DFT results

With MACE-MPA-0 (machine-learned potential), we obtain for a Ga-on-Sb substitution (11-fold site) in Li2Sb (P-62c) (1 of 12 replaced) (remark: doubtful) a substitutional energy of 1.18 eV.

Measurements on undoped HfSiO4 (amorphous) find a band gap of 6.0 eV. Calculations on Re substituting for Si in HfSiO4 (I41/amd) (12.5% Re) with MS0 (remark: doubtful: the cell isn't fully relaxed) yield a calculated widest band gap in the vicinity of the Fermi level of 2.006 eV and a calculated E_gap (HOMO-LUMO) of 0.860 eV.

Calculations on a neutral Mo vacancy in Rb2MoBr5I (I4mm) (periodic cell with 36 atoms) with DFT-PBEsol yield an electronic DOS in a window of about ±0.4 eV centered on the Fermi energy of 0.352 states/eV per atom, a spin polarization near E_F of 90.82 %, a total spin magnetic moment of the cell of 6 μ_B and a largest single-site spin moment (m_max) of 1.555 μ_B.

With DFT-HSE06, we obtain for B substituting for C (site 1 of 3) in Y4C5 (Pbam) (1 in 20) (remark: doubtful: it includes the strain energy of another functional's geometry) a substitutional energy of 1.04 eV.

With rVV10, we obtain for Hf2VSnS8 (P2/m) a bulk elastic modulus of 38 GPa.

With DFT-PBEsol, we obtain for P2-NaCoO2 (P63/mmc) (remark: doubtful) a directionally averaged hole effective mass (harmonic mean) of 4.421 m_0.

With DFT-PBEsol, we obtain for the (001) surface plane of Ca3Ag2F8 (P2/m) (t_film = 9.6 Å) an EA of 3.62 eV.

With DFT-r2SCAN, we obtain for the (100) surface plane of CaPtAuAl2 (P4/nmm) (t_film = 8.6 Å) a calculated band gap of 0.00 eV.

Calculations on Co5B2P (Fmmm) with DFT-r2SCAN yield a cell length a of 7.697 Å, a lattice parameter b of 7.698 Å and a c lattice constant of 9.856 Å.

With DFT-r2SCAN, we obtain for the (110) surface plane of Pb6S5Te (P2/m) (t_film = 3.7 Å) a γ_surf of 0.46 J/m^2.

With BEEF-vdW, we obtain for a neutral La vacancy (site 5 of 5) in La12In3Al (P4/mmm) (periodic cell with 32 atoms) an electronic DOS in a window of about ±0.4 eV centered on the Fermi energy of 1.370 states/eV per atom.

Calculations on an In-on-Se substitution in SeO2 (P212121) (1 of 8 replaced) with DFT (LDA) yield a total spin magnetic moment of the cell of 1 μ_B and a largest single-site spin moment (m_max) of 0.239 μ_B.

Calculations on the (10-10) surface of RuZn2Si (P63/mmc) (10.3 Å film) with r2SCAN+SOC yield a γ_surf of 1.96 J/m^2.

With HSE06+D3(BJ), we obtain for a vanadium-on-Mo substitution (next to 6 S) in Mo3ReS6Se2 (Imm2) (1 of 6 replaced) (remark: doubtful: it includes the strain energy of another functional's geometry) a substitutional energy of -1.60 eV.

With DFT-HSE06, we obtain for the (110) surface plane of MgSc2Ir (Fm-3m) (t_film = 9.4 Å) an electronic DOS in a window of about ±0.2 eV centered on the Fermi energy of 0.639 states/eV per atom.

With DFT-r2SCAN, we obtain for Sc3GaN4 (C2/c) a formation energy of -1.67 eV/atom.

With DFT-PBEsol, we obtain for an In-on-Si substitution in Y6Si2SbTe3 (P-1) (1 of 6 replaced) a substitutional energy of 1.33 eV.

With N12-SX, we obtain for RbK2Ag3C6 (C2/m) (remark: doubtful: it includes the strain energy of another functional's geometry) a mixing energy relative to KAgC2 and RbAgC2 in the P4/mmm structure of 3.348 meV atom⁻¹.

Calculations on a Nb-on-Si substitution in Ta2Si (I4/mcm) (1 of 8 replaced) with DFT-r2SCAN yield an electronic DOS in a window of about ±0.4 eV centered on the Fermi energy of 0.699 states/eV per atom.

With DFT-r2SCAN, we obtain for Hf3GeO8 (P2) a median optical transition energy of 9.873 eV and a mixing energy relative to GeO2 and HfO2 in the Pbcn structure of 30.15 meV atom⁻¹.

Calculations on a Ga-on-Pt substitution in fluorite-type PtAl2 (Fm-3m) (1 of 16 replaced) with DFT-r2SCAN yield an electronic DOS in a window of about ±0.4 eV centered on the Fermi energy of 0.353 states/eV per atom.

Calculations on the (10-11) surface plane of μ-W6Fe7 (t_film = 4.0 Å) with PET-OMat-S (machine-learned potential) yield a γ_surf of 3.32 J/m^2.

With r2SCAN+SOC, we obtain for an In-on-Nb substitution in NbPd2 (Immm) (1 of 9 replaced) an electronic DOS in a window of about ±0.4 eV centered on the Fermi energy of 0.634 states/eV per atom.

With MACE-MPA-0+D3(BJ) (machine-learned potential), we obtain for Na2Li2ZrSO3 (Cm) a Debye characteristic temperature from elastic data of 479.9 K.